Calculations on AgSb3S6 (P-1, #2) (on the lattice of AgBi3S6) with PET-OMAD-S (machine-learned potential) (remark: without LO-TO splitting) yield a highest phonon wavenumber at q = 0 (without LO–TO splitting) of 296 cm^-1.
With DFT-r2SCAN, we obtain for KLu2NbO6 (R3) (remark: without LO-TO splitting) a highest phonon wavenumber at q = 0 (without LO–TO splitting) of 701 cm^-1.